Calculations on the reaction In (second layer) + Si (top layer) → In (top layer) + Si (second layer) (direct exchange between the top two layers; the two bonded atoms swap places directly, with no adatom or vacancy to help) on clean Si(001) 2×1 (surface cell area 2.36 nm²) with rev-vdW-DF2//r²SCAN+rVV10 (remark: not checked against measurements; the surface rearranged as it relaxed) yield an energy of reaction of -0.65 eV.
With ωB97M-V/C-PCM//B3LYP-D4, we obtain for the aqueous cleavage of the Si-O bond of Si(C2H5)(OH)2-OSiH3 (a cluster model of a low-k film or a silane's monolayer) by HF (3 added explicit waters, c(etchant) = 1 mol/L, along the associative path) (remark: this method missed its lab check) a Gibbs free energy barrier at 25 °C (largest rise from the reactants or any preceding minimum) of 75.8 kJ mol⁻¹ and a common logarithm of the transition-state theory (TST) rate per bond per second in 1 molar etchant at 25 °C of -0.5.